When a (1 1 1)-oriented surface of Zr$_{2}$Ir$_{6}$B [Fm-3m] (4.6 Å thick film) is calculated with HSEsol (remark: doubtful: it includes the strain energy of another functional's geometry), the E$_{surf}$ is 2.81 J/m2.